MnFe$_2$PdPt$_2$ (P4mm, No. 99) / HSE (remark: not the ground state; doubtful: the cell isn't fully relaxed) / magnetic moment per atom 2.03 μB per atom
TbMnSb$_2$ (P4/nmm, No. 129), ε$_{biax}$ = +2.4% in the (001) plane / HSE / magnetic moment per atom 1.61 μB per atom
Co$_4$Pd$_3$ (I4/mmm, No. 139) / GGA-PBEsol / magnetic moment per atom 1.13 μB per atom
Fe$_2$Pt$_5$Zn (I4/mmm, No. 139), magnetic moments reversed on every other (001) plane / GGA-PBEsol / magnetic moment per atom 0.00 μB per atom
MgMnSe2 (P-4m2), at 6 GPa / WC / magnetic moment per atom 1.25 μB per atom
InTiTe$_2$ (P4/mmm, No. 123) / mBEEF / magnetic moment per atom 0.51 μB per atom
GdInCl$_6$ (C2/c, No. 15) / rev-vdW-DF2 / magnetic moment per atom 0.88 μB per atom
AmBi (R$\bar{3}$m, No. 166) / DFT-LDA / magnetic moment per atom 0.00 μB per atom
ordered Co$_3$Al$_{0.5}$Ga$_{0.5}$ (P4/mmm, No. 123), ε$_{biax}$ = +0.75% in the (110) plane / GGA-PBEsol / magnetic moment per atom 0.91 μB per atom
Na$_3$CrO$_8$ (I$\bar{4}$2m, No. 121) / GGA-PBEsol / magnetic moment per atom 0.08 μB per atom
ordered VSi$_{0.5}$Ge$_{0.5}$ (Pmc2$_1$, No. 26) / r²SCAN / magnetic moment per atom 0.50 μB per atom
HgVS2 (Pmc21), spins ferromagnetic / r2SCAN+D3(BJ) / magnetic moment per atom 0.19 μB per atom